Simulation summary

Q: What does B2GP-PLYP-D3(BJ)//ωB97X-D3(BJ) give for the gas-phase dissociative electron attachment e⁻ + TiCl(OMe)3 → TiCl(OMe)2 + OCH3⁻ (remark: not checked against measurements)?
A: The thermodynamic energy threshold E_thr at 0 K is 2.66 eV.

Task: estimate the scalar-relativistic CCSD(T) result for an isolated pair of neutral Co and Ge atoms (lowest electronic state found, relative to the separate atoms) (remark: not checked against measurements).
Answer: energy relative to the separated atoms at R = 1.4 Å 12.25 eV, energy relative to the separated atoms at R = 1.5 Å 6.644 eV and energy relative to the separated atoms at R = 1.6 Å 2.910 eV

Q: What does ωB97M-V/SMD//B3LYP-D4 with no outer waters give for the aqueous conversion of [Ge(C2H4NO2)(OH)3] (trigonal bipyramidal, singlet, ligand bound by 1 O on N and 1 carbonyl O, protonated at amide N) to [Ge(C2H4NO2)(OH)3(H2O)] (octahedral, singlet, ligand bound by 1 O on N and 1 carbonyl O, protonated at amide N) (balanced by liquid water; ligand, in any protonation state: acetohydroxamate) (remark: not checked against measurements)?
A: The ΔG° at 25 °C is 23.1 kJ/mol.

Q: What does r2SCAN+rVV10 give for tetragonal (P42/nmc) ZrO2 co-doped with La on 6.25% and Al on 6.25% of the cation sites, with compensating vacancies on 3.12% of the O sites (fully relaxed, single Zr28La2Al2O62 SQS) (remark: the tetragonal cell is distorted, and is tetragonal only on average)?
A: The effective coordination number around O is 3.1 and the mean bond length around O is 2.117 angstrom.

Q: What does r2SCAN on HSE06 geometries give for Li on Zn's site next to N on O's site in InGaZnO4 in P2/m (Ga and Zn ordered in rows, charge +1, spin 1/2, on the O site with 2 Ga and 2 Zn at a mean 2.03 Å, about C1 symmetry) (remark: this charge is never the stable one)?
A: The total gallium spin population is 0.01 electrons, the total indium spin population is 0.00 electrons, the total lithium spin population is 0.00 electrons, the total nitrogen spin population is 0.51 electrons, the total oxygen spin population is 0.44 electrons and the total zinc spin population is 0.04 electrons.

Q: What does r2SCAN-D4//ωB97X-D3(BJ) give for gaseous RuO2(OSi(OH)3)2?
A: The relative energy of the triplet state (singlet taken as zero) is 7.8 kJ/mol.

Task: estimate the DFT (PBEsol) result for La-substituted anatase TiO2 with 2 La on the Ti sublattice and 1 vacancy on the O sublattice per 24 f.u. (zero-stress geometry, most favorable configuration found, SG Pmm2) (remark: not checked against measurements; the anatase cell is partly reconstructed).
Answer: wavenumber of the lowest-lying optic mode at the Brillouin-zone centre (71-atom cell, no LO–TO splitting) 39 1/cm and highest optical phonon frequency at q = 0 (71-atom cell, no non-analytical correction) 948 1/cm

Q: What does r2SCAN ΔSCF on r2SCAN+rVV10 geometries give for a Si atom (bonded to 2 Cl, and to 2 Ni of the surface) of intact adsorbed SiH2Cl2 on bare NiAl(110) surface (coverage = 1.08/nm2) (remark: its lab check passed, but had no case like this; partly dissociated, with a bond stretched by over 18%)?
A: The Si 2p3/2 binding energy (referenced to the Fermi level, calibrated to one measured line) is 101.46 eV.

Task: estimate the transition-state theory on optB88-vdW//r2SCAN+rVV10 (no better than guessing on published processes) result for the initial uptake of dichlorobis(cyclopentadienyl)hafnium with no inhibitor on Cu2O(100) with 5.6 bridging OH per nm² (a model of copper's native oxide) versus amorphous SiO2 with 4.1 OH per nm² (precursor at 10 Pa) (remark: r2SCAN+rVV10 missed its lab check on sticking probabilities; first steps on ideal surfaces, not a film's selectivity; one patch of a glass that a learned potential made; the reference surface relaxed to a lower form; the slab has a lower form; this approach missed its lab check on selectivity; uptake on SiO2 may be too low).
Answer: log10(rate on oxidised Cu / rate on SiO2) at 250 °C 1.9 and log10(rate on oxidised Cu / rate on SiO2) at 350 °C 2.1

Task: estimate the r2SCAN-D4//PBE0-D3(BJ) result for the gas-phase reaction GaCl3(NH2Me) → GaCl3 + MeNH2 (remark: this method missed its lab check).
Answer: enthalpy of bond dissociation at 298 K 148.0 kJ/mol

Task: estimate the HSE06-D3(BJ)//r2SCAN+rVV10 result for the reaction H2O(g) → OH* + H* (dissociative adsorption; OH goes to the Si atom and H to the C atom) at an atom of a step's edge and a top atom bonded to it (bare Si and bare C) on otherwise H-covered 4H-SiC(000-1) with bilayer steps (2.62 nm² cell) (remark: not checked against measurements).
Answer: E_ads before reaction (negative = bound) -0.98 eV and reaction energy relative to the separated reactants -3.83 eV

Task: estimate the r2SCAN meta-GGA result for a Ga atom (bonded to 5 O; 2.52 Å from the defect) at interstitial H (charge +1; as a hydroxyl; nearest metals Zn at 2.4 Å, In at 2.5 Å, Ga at 2.5 Å, Ga at 2.5 Å and Zn at 2.6 Å) in amorphous In-Ga-Zn oxide (In:Ga:Zn = 2:1:2) (remark: such values missed their lab check; a learned potential made the glass).
Answer: gallium-71 quadrupolar coupling C_Q 11.6 MHz and EFG asymmetry parameter η 0.83

Task: estimate the DFT (PBEsol) result for w-Al0.67Sc0.33N:Gd with Gd at 2.08% of cation sites (fully relaxed, single Al31Sc16GdN48 SQS).
Answer: longitudinal acoustic velocity along c (open circuit) 8.24 km/s

Task: estimate the ωB97X-D3(BJ) result for gaseous CCl4 (name: carbon tetrachloride).
Answer: C Hirshfeld charge 0.04 e and q_Hirshfeld per Cl atom -0.01 e

Task: estimate the LAK result for MoPt2 in Immm (remark: not checked against measurements; the lattice has imaginary phonons at 295 K in one or more functionals).
Answer: ρ₀λ product along a (constant mean free path approximation) 5.05 ×10⁻¹⁶ Ω m², b-axis ρ₀λ figure of merit in the constant-mean-free-path approximation 11.0 ×10⁻¹⁶ Ω m², ρ₀λ product along c (constant mean free path approximation) 15.1 ×10⁻¹⁶ Ω m² and directionally averaged resistivity–mean free path product, constant-λ approximation 8.44 ×10⁻¹⁶ Ω m²

Q: What does ωB97M-V/SMD//B3LYP-D4 give for Si-Si scission by OH⁻(aq) (Si model cluster: Si(OH)3-SiH3) (microsolvated by 2 extra waters, 1 mol/L etchant, associative route) (remark: this method missed its lab check)?
A: The activation free energy at 25 °C (largest rise from the reactants or any earlier minimum) is 45.8 kJ/mol, the log10 k (Eyring, per bond, k in s⁻¹, 25 °C, 1 M etchant) is 4.8 and the log10 k_Eyring (second order, per bond, k in L mol⁻¹ s⁻¹, dilute limit, 25 °C) is 9.2.

Task: estimate the LAK on r2SCAN geometries result for an O atom (of a hydroxyl; neighbours Zn at 2.05 Å (which has 4 O), In at 2.21 Å (6 O), Zn at 2.30 Å (5 O); H at 0.996 Å; 1.0 Å from the defect) at interstitial H (charge +1; as a hydroxyl; nearest metals Zn at 2.4 Å, In at 2.7 Å, In at 2.7 Å, Zn at 2.8 Å and In at 2.9 Å) in amorphous In-Zn-O with In:Zn = 2:1 (remark: such values missed their lab check; a learned potential made the glass; includes a lasting rearrangement of the glass).
Answer: nuclear quadrupole coupling constant C_Q of ¹⁷O -4.64 MHz and EFG asymmetry parameter η 0.44

Task: estimate the ωB97M-V//r2SCAN+rVV10 result for the reaction [C2H3O2]* + Hf(OtBu)4 → OtBu* + [C2H3O2]Hf(OtBu)3* (Hf(OtBu)4 = tetrakis(tert-butoxo)hafnium) at a full inhibitor layer of acetic acid (bound by AcOH + OH* → C2H3O2* + H2O; 6.7 per nm²), less one molecule per cell, on OH-terminated amorphous HfO2 (6.7 OH nm⁻²) (simulation cell cross-section 1.19 nm²) (remark: not checked against measurements; one patch of a glass that a learned potential made; other bonds change too).
Answer: reaction energy from the separated reactants to the adsorbed products -1.05 eV

Task: estimate the r2SCAN meta-GGA result for Pt3Ga in I4/mcm (remark: the lattice has imaginary phonons at 295 K in one or more functionals).
Answer: cell parameter a 5.496 angstrom and unit-cell parameter c 7.933 angstrom
In the lab, Pt3Ga (I4/mcm) shows a = 5.492, c = 7.81 Å (γ1', SiU3 type).

Task: estimate the RPBE ΔSCF on r2SCAN+rVV10 geometries result for a C atom (bonded to 3 H and N; C-N 1.42 Å; one of 2 alike) of intact adsorbed HfCp(NMe2)3 on Ru(0001), with a quarter layer of O in hcp hollows (2×2) (coverage 0.99 per nm²) (remark: not checked against measurements).
Answer: C 1s XPS chemical shift vs. gas-phase Hf(C5H5)[N(CH3)2]3 (C bonded to 3 H and N) after adding the surface's pre-adsorption work function -0.66 eV

Task: estimate the HSE06 ΔSCF on r2SCAN geometries result for an O atom (neighbours Zn at 2.06 Å (which has 4 O), In at 2.14 Å (6 O), In at 2.15 Å (6 O), In at 2.20 Å (5 O)) in amorphous In-Ga-Zn oxide (In:Ga:Zn = 4:2:3) (defect-free, quenched sample 1) (remark: not checked against measurements; a learned potential made the glass).
Answer: O 1s chemical shift in binding energy, referenced to the average of all O sites in the defect-free film 0.11 eV

Q: What does a collision-limit estimate on r2SCAN-D4//PBE0-D3(BJ) give for the gas-phase reaction InHI2 → InHI + I (remark: not checked against measurements)?
A: The log10 k_∞ (s⁻¹), upper bound, 200 °C is -12.4, the log10 k_∞ (s⁻¹), upper bound, 300 °C is -7.3 and the log10 k_∞ (s⁻¹), upper bound, 400 °C is -3.8.

Q: What does r2SCAN+rVV10 give for polar orthorhombic (Pca21) ZrO2 with Be on 3.12% of the cation sites and compensating vacancies on 1.56% of the O sites ((111) film at 0% biaxial strain, one quasi-random Zr31BeO63 cell)?
A: The V/N_cation is 33.89 Å3, the average polar anion displacement relative to the fluorite structure is 0.266 angstrom and the mean of the two in-plane normal stresses (positive in tension) is -0.4 GPa.

Q: What does transition-state theory on rev-vdW-DF2//r2SCAN+rVV10 (no better than guessing on published processes) give for the initial uptake of tetrakis(tert-butoxo)hafnium with no inhibitor on bare Cu(111) vs. a-HfO2 (6.7 OH/nm²) (precursor gas at 10 Pa) (remark: this method missed its lab check on sticking probabilities; first steps on ideal surfaces, not a film's selectivity; one patch of a glass that a learned potential made; the limits are for a further step that takes 1 s or no time; this approach missed its lab check on selectivity)?
A: The lower limit of the common logarithm of the Cu(111)-to-HfO2 uptake-rate ratio at 250 °C is -7.8, the lower limit of the common logarithm of the Cu(111)-to-HfO2 uptake-rate ratio at 350 °C is -9.4, the upper limit of log10 of the uptake rate on Cu(111) over that on HfO2 at 250 °C is -4.9 and the upper limit of log10 of the uptake rate on Cu(111) over that on HfO2 at 350 °C is -5.1.